Computed values

formula & symmetry & functional & onset of direct absorption at 1 per μm [eV] & calculated onset above band gap [eV] & onset of direct absorption at 10 per μm [eV] & direct absorption at 589 nm [per μm] & efficiency of an ideal solar cell 0.5 μm thick by direct absorption [%] \\
\hline
Al₂TeO₆ & P321 & r²SCAN shifted to the HSE06 gap & 5.14 & 0.07 & 5.82 & 0.00 & 0.0 \\